First-principles data

An O atom (bonded to 2 In and 1 Ga; 2.82 Å from the defect) at an O vacancy holding one H (charge +1; as H on metal; the missing O was bonded to 2 In and 1 Ga; nearest metals Ga at 1.9 Å, In at 2.1 Å, In at 2.4 Å, Ga at 3.0 Å and In at 3.1 Å) in amorphous ternary oxide containing indium and gallium in a mole ratio of 2 to 1 was studied in HSE06 on r²SCAN geometries (remark: such values missed their lab check; a learned potential made the glass), where its ¹⁷O NMR quadrupolar coupling parameter C_Q equals 6.03 MHz.
An O atom (bonded to 3 In and 1 Ga; 3.00 Å from the defect) at an O vacancy (charge +2; the missing O was bonded to 4 In; nearest metals In at 2.5 Å, In at 2.6 Å, In at 2.7 Å, In at 2.8 Å and Ga at 2.9 Å) in amorphous ternary oxide containing indium and gallium in a mole ratio of 3 to 1 was studied in r2SCAN (remark: such values missed their lab check; a learned potential made the glass), where its ¹⁷O NMR quadrupolar coupling parameter C_Q equals 1.44 MHz and its quadrupole asymmetry parameter η equals 0.64.
Within r2SCAN, an O atom (bonded to 3 Ga; to 4 Ga without the defect; 3.02 Å from the defect) at an O vacancy (charge 0; the missing O was bonded to 3 Ga and 1 Zn; nearest metals Ga at 1.4 Å, Ga at 1.8 Å, Zn at 2.6 Å, Ga at 2.8 Å and Ga at 3.5 Å) in amorphous Ga-Zn oxide (Ga:Zn = 5:1) (remark: such values missed their lab check; a learned potential made the glass; includes a lasting rearrangement of the glass) is found to have a ¹⁷O NMR quadrupolar coupling parameter C_Q of 5.79 MHz and a quadrupole asymmetry parameter η of 0.23.
Within r2SCAN, an O atom (bonded to 1 In and 3 Zn; 3.75 Å from the defect) at interstitial H (charge -1; as a hydroxyl; nearest metals Zn at 2.2 Å, Zn at 2.4 Å, Zn at 2.5 Å, Zn at 2.5 Å and Zn at 2.6 Å) in amorphous ternary oxide containing indium and zinc in a mole ratio of 1 to 3 (remark: such values missed their lab check; a learned potential made the glass; it may ionize in a larger cell; metals trap two of the electrons, and in HSE06 such forms are almost never as stable as charge +1) is found to have a ¹⁷O NMR quadrupolar coupling parameter C_Q of 2.63 MHz and a quadrupole asymmetry parameter η of 0.54.